A complex of a Lu-for-Hf substitution and a Cu interstitial in monoclinic HfO2 (charge -1, spin 1/2, about C1 symmetry, nucleus: O with 4 Hf at 2.08 to 2.30 Å and 1 Cu at 2.22 Å, 2.22 Å from the atom with the most spin) was studied in r2SCAN on HSE06 geometries (remark: this charge is never the stable one; in a test radical the isotropic part was over 25% off the all-electron value), where its a_iso(¹⁷O) equals -56.9 MHz and its ¹⁷O anisotropic hfi parameter (A∥ − a)/2 equals -10.2 MHz.
A complex of an Al-for-Mg substitution and a vacant Mg site in MgO (space group #225) (charge 0, spin 1/2, about Cs symmetry, nucleus: O with 6 Mg at 2.08 to 2.14 Å, 2.94 Å from the atom with the most spin, mean of 2 alike) was studied in DD-PBE0 on HSE06 geometries (remark: HSE06, which gave the structure, may spread the hole too far; its structure isn't quite that of the measured centre), where its a_iso(¹⁷O) equals -2.29 MHz, its ¹⁷O anisotropic hfi parameter (A∥ − a)/2 equals -3.90 MHz, its oxygen-17 quadrupole coupling constant (QCC) equals -0.57 MHz and its site spin magnetisation (Voronoi-cell integration) equals 0.020 electrons.
An Ir interstitial in quartz (SiO2) (space group #154) (charge +2, spin 1/2, about C1 symmetry, nucleus: O with 2 Si at 1.68 to 1.69 Å and 1 Ir at 2.07 Å, 2.07 Å from the atom with the most spin) was studied in DD-PBE0 on HSE06 geometries, where its a_iso(¹⁷O) equals -3.64 MHz, its ¹⁷O anisotropic hfi parameter (A∥ − a)/2 equals -1.24 MHz, its oxygen-17 quadrupole coupling constant (QCC) equals 6.38 MHz and its site spin magnetisation (Voronoi-cell integration) equals 0.002 electrons.
Within DD-PBE0 on HSE06 geometries, a complex of a La-for-Al substitution and a Zr-for-Al substitution in α-Al2O3 (space group #167) (charge +2, spin 1/2, about C1 symmetry, nucleus: O with 4 Al at 1.83 to 1.97 Å, 2.73 Å from the atom with the most spin) is found to have an a_iso(¹⁷O) of -4.58 MHz, a ¹⁷O anisotropic hfi parameter (A∥ − a)/2 of -4.50 MHz, an oxygen-17 quadrupole coupling constant (QCC) of 2.20 MHz and a site spin magnetisation (Voronoi-cell integration) of 0.023 electrons.
A complex of a N-for-O substitution and an Y-for-Zr substitution in HfZrO4 (space group #7) (polar orthorhombic phase, Hf and Zr in alternate (001) planes, charge +3, spin 1/2, on the O site with 1 Hf and 2 Zr at a mean 2.11 Å, about C1 symmetry, nucleus: O with 2 Hf at 2.06 to 2.36 Å and 2 Zr at 2.16 to 2.22 Å, 3.5 Å from the atom with the most spin) was studied in DFT-HSE06, where its a_iso(¹⁷O) equals -2.95 MHz, its ¹⁷O anisotropic hfi parameter (A∥ − a)/2 equals -1.52 MHz, its site spin magnetisation (Voronoi-cell integration) equals 0.008 electrons and its p contribution to the site's PAW-sphere spin magnetisation equals 0.006 electrons.
A complex of a Ge-for-Zr substitution and a F interstitial in monoclinic ZrO2 (space group #14) (charge 0, spin 1/2, about C1 symmetry, nucleus: O with 1 O at 2.07 Å and 3 Zr at 2.21 to 2.25 Å, part of the defect and with the most spin) was studied in DFT-HSE06 (remark: a lower, rearranged state exists), where its a_iso(¹⁷O) equals -56.0 MHz, its ¹⁷O anisotropic hfi parameter (A∥ − a)/2 equals -98.3 MHz, its oxygen-17 quadrupole coupling constant (QCC) equals -9.18 MHz, its asymmetry parameter η equals 0.14, its site spin magnetisation (Voronoi-cell integration) equals 0.617 electrons and its s contribution to the site's PAW-sphere spin magnetisation equals 0.011 electrons.
Within r2SCAN on HSE06 geometries, a complex of a Li-for-Ga substitution and a N-for-O substitution in monoclinic Ga2O3 (charge 0, spin 1/2, on the O site with 3 Ga at a mean 1.91 Å and the Ga site with 6 O at a mean 2.00 Å, about C1 symmetry, nucleus: O with 1 N at 1.36 Å and 1 Ga at 1.96 Å, 1.36 Å from the atom with the most spin) (remark: in a test radical the isotropic part was over 25% off the all-electron value) is found to have an a_iso(¹⁷O) of -40.0 MHz and a ¹⁷O anisotropic hfi parameter (A∥ − a)/2 of -40.2 MHz.